First-principles data

| formula | case | functional | remark | result |
|---|---|---|---|---|
| adsorbed CH$_2$C(C)O on Ru(0001) | - | r2SCAN+rVV10//rev-vdW-DF2 | the same calculation in rev-vdW-DF2 missed its lab check | formation energy (gas-phase references: CH$_4$, H$_2$O, H$_2$) 3.40 eV |
| an O vacancy near the interface of SiO2 on Si0.5Ge0.5(001) strained to Si | 3.0 Å into the amorphous SiO2 from interface 2, at a site bonded to 2 Si, Fermi level at the VBM of Si0.5Ge0.5, against O2 molecules | HSE06 | one site in one model; not checked against measurements | formation energy of the defect with charge q = 0 6.13 eV |
| substitutional fluorine impurity (F_O) in low-density (4.75 g cm⁻³) amorphous InGaZnO$_4$ | mean over sites, Fermi level at the conduction band minimum, against ½F2 and ½O2 | HISS | a learned potential made the glass; not checked against measurements | formation energy at charge +1 -0.30 eV |
| adsorbed BBB on Ir(211) | - | r2SCAN+rVV10//rev-vdW-DF2 | the same calculation in rev-vdW-DF2 missed its lab check | formation energy ΔE$_f$ with respect to gaseous BH$_3$ and H$_2$ -4.96 eV |
| N(CH$_3$)$_2$ adsorbate on the NiAl(110) slab with mixed Al–Ni termination and a pre-existing O adlayer of 6.4 atoms/nm² | 0.94 nm² cell | rev-vdW-DF2 | this method missed its lab check on clean surfaces; the search may have missed a lower arrangement of the layer | formation energy (gas-phase references: CH$_4$, NH$_3$, H$_2$) 1.18 eV; E$_{ads}$ − E$_{ads}$(clean surface), positive if weaker -0.29 eV |
| oxygen vacancy (V_O) close to the interface between amorphous SiO$_2$ and amorphous InGaZnO$_4$ | 0.8 Å into the amorphous InGaZnO4 from interface 1, at a site bonded to 1 Ga + 1 In + 1 Si, Fermi level at the VBM of amorphous InGaZnO4, against O2 molecules | r2SCAN | one site in one model; not checked against measurements | formation energy of the defect with charge q = +1 3.38 eV; formation energy of the defect with charge q = 0 5.13 eV |
| amorphous gallium zinc oxide (1:2 Ga:Zn) with one O replaced by Cl | at an O site originally bonded to Ga at 1.89 Å, Zn at 1.96 Å, Zn at 2.01 Å, Zn at 2.02 Å, Fermi level at the conduction band minimum, against ½Cl2 and ½O2 | HSE06 (relaxed in HSE06) | a learned potential made the glass; not checked against measurements; one site in one model; the ion has left its site, so it's more like an interstitial near a neutral vacancy; includes a lasting rearrangement of the glass | formation energy at charge -1 2.58 eV |
| adsorbed CHNHCHC on Ni(111) | - | r2SCAN+rVV10//rev-vdW-DF2 | the same calculation in rev-vdW-DF2 missed its lab check | formation energy (gas-phase references: CH$_4$, NH$_3$, H$_2$) 4.50 eV |
| CH3NC adsorbed on Co/Si-terminated CoSi(100) | - | rev-vdW-DF2 | this method missed its lab check | formation energy (gas-phase references: CH$_4$, NH$_3$, H$_2$) 2.31 eV |
| adsorbed COOH on Mo(111) | - | RPBE//rev-vdW-DF2 | the same calculation in rev-vdW-DF2 missed its lab check | formation energy (gas-phase references: H$_2$O, CH$_4$, H$_2$) 1.34 eV |
| Ru(tmm)(CO)2 adsorbed on Ru/Si-terminated CsCl-type RuSi(110) | tmm: trimethylenemethane | RPBE//rev-vdW-DF2 | the same calculation in rev-vdW-DF2 missed its lab check | formation energy relative to Ru(s), CH$_4$(g), H$_2$O(g) and H$_2$(g) 8.57 eV |
| Ru(dmbd)(CO) adsorbed on Al-terminated RuAl(100) | dmbd: 2,3-dimethylbutadiene | rev-vdW-DF2 | this method missed its lab check | formation energy relative to Ru(s), CH$_4$(g), H$_2$O(g) and H$_2$(g) 4.93 eV |
| adsorbed CCHCC on W(110) | - | optB88-vdW//rev-vdW-DF2 | the same calculation in rev-vdW-DF2 missed its lab check | formation energy ΔE$_f$ with respect to gaseous CH$_4$ and H$_2$ 3.46 eV |
| H interstitial near the amorphous HfO$_2$/amorphous Al$_2$O$_3$ interface | 1.9 Å into the amorphous Al2O3 from interface 2, bonded to 1 O at charge +1, bonded to 2 Hf at charge -1, Fermi level at the VBM of amorphous HfO2, against H2 molecules | HISS | one site in one model; its depth differs with its charge; not checked against measurements | formation energy of the defect with charge q = -1 4.71 eV |
| amorphous In$_2$O$_3$ containing one interstitial O$_2$ molecule | at a site beside a void where it rests at charge 0 as a triplet O2 molecule, with O bonded to no metal, and O bonded to no metal, Fermi level at the conduction band minimum, against O2 gas | DD-PBE0 | a learned potential made the glass; not checked against measurements, and a related check on crystals missed; without dispersion; one site in one model | formation energy at charge 0 0.88 eV; formation energy at charge -1 0.26 eV; formation energy at charge -2 0.26 eV |
| amorphous indium zinc oxide (1:2 In:Zn) with one O replaced by N | at an O site originally bonded to Zn at 1.92 Å, Zn at 1.99 Å, Zn at 2.08 Å, In at 2.10 Å, Fermi level at the conduction band minimum, against ½N2 and ½O2 | HISS | a learned potential made the glass; not checked against measurements, and a related check on crystals missed; one site in one model | formation energy at charge +1 5.18 eV; formation energy at charge -1 3.64 eV |
| Ta(HBr)(NH2)Br adsorbed on N-terminated ε-TaN(10-11) | - | RPBE//rev-vdW-DF2 | the same calculation in rev-vdW-DF2 missed its lab check | formation energy relative to Ta(s), HBr(g), NH$_3$(g) and H$_2$(g) -2.42 eV |
| cyclo[C(CH2CH3)CH2CH2CH2CH2] adsorbed on Si-terminated NiSi2(111) | - | optB88-vdW//rev-vdW-DF2 | the same calculation in rev-vdW-DF2 missed its lab check | formation energy ΔE$_f$ with respect to gaseous CH$_4$ and H$_2$ 4.06 eV |
| CH$_2$NH$_2$ on tetragonal WSi$_2$(112) with Si termination | - | rev-vdW-DF2 | this method missed its lab check | formation energy (gas-phase references: CH$_4$, NH$_3$, H$_2$) 0.29 eV |
| surface-bound CNH$_2$ on silicon-terminated NbSi$_2$(10-12) | - | rev-vdW-DF2 | this method missed its lab check; the surface itself rearranges | formation energy (gas-phase references: CH$_4$, NH$_3$, H$_2$) 1.18 eV |
| O_i in a-In-Ga-O (In:Ga = 1:2) | at a site where it rests at charge 0 as a peroxide ion, with O bonded to Ga at 1.93 Å, In at 2.58 Å, and O bonded to In at 2.09 Å, In at 2.22 Å, Fermi level at the conduction band minimum, against ½O2 | HISS | a learned potential made the glass; not checked against measurements, and a related check on crystals missed; a single hole may be bound too weakly; one site in one model | formation energy at charge -1 -0.11 eV |
| O_i in a-In-Zn-O (In:Zn = 5:1) | at a site where it rests at charge 0 as a peroxide ion, with O bonded to In at 2.11 Å, In at 2.27 Å, and O bonded to Zn at 2.15 Å, In at 2.23 Å, In at 2.23 Å, Fermi level at the conduction band minimum, against ½O2 | HSE06 (relaxed in HSE06) | a learned potential made the glass; not checked against measurements, and a related check on crystals missed; one site in one model | formation energy at charge 0 0.47 eV; formation energy at charge -1 0.61 eV; formation energy at charge -2 -0.19 eV |
| V_O defect in amorphous In-Ga-Zn oxide, In/Ga/Zn = 1/3/6 | mean over sites, Fermi level at the conduction band minimum, against ½O2 | DD-PBE0 | a learned potential made the glass; not checked against measurements; some of its traps are shallow in r2SCAN, and may ionise in a larger cell | formation energy at charge 0 3.74 eV |
| H_i near the interface of nitrided SiO$_2$ with polar-face 4H-SiC | 1.5 Å into the amorphous SiO2 from interface 1, the Si face, (0001), of 4H-SiC against nitrided SiO2, bonded to 1 C at charge +2, bonded to 1 C at charge -1, Fermi level at the VBM of 4H-SiC, against H2 molecules | HISS | one site in one model; includes a wider rearrangement of the stack; not converged with the cell's size; not checked against measurements | formation energy of the defect with charge q = +1 -2.90 eV |